First-principles data

Formula; Symmetry; Theory; Formation energy [eV/atom]; measured
BiCdAsBr2; P3m1; rev-vdW-DF2; -0.48; -
CsGaO2; I-42d, No. 122; DFT (r2SCAN); -1.97; -
Li2VO2N; C2/c, No. 15; r²SCAN+rVV10; -1.98; -
RbZn(NO2)3; R3, No. 146; DFT (r2SCAN); -0.70; -
AgNbS2; R3m, No. 160; DFT (r2SCAN); -0.90; -
B2 PdAl; -; DFT (r2SCAN); -0.89; PdAl (phase not stated): formation enthalpy = -185 kJ/mol
Ba3AsBr3; Pm-3m, No. 221; r²SCAN+rVV10; -2.13; -
RuIrB4; Pmm2, No. 25; DFT (r2SCAN); -0.20; -
LiBa(CO3)F; P-6, No. 174; DFT (r2SCAN); -2.61; -
BaCuBi; P63/mmc, No. 194; r²SCAN+rVV10; -0.68; -
SiCH2Br2; C2221, No. 20; r²SCAN+rVV10; -0.54; -
half-Heusler LiCdP; F-43m, No. 216; DFT (r2SCAN); -0.57; -
CaNi2Zn2; I4/mmm, No. 139; DFT (PBEsol); -0.19; -
BAsO3; P213, No. 198; DFT (r2SCAN); -1.89; -
CaY3Si8; P-4m2; DFT (r2SCAN); -0.53; -
Sc2CuGa; Fm-3m, No. 225; DFT (r2SCAN); -0.50; -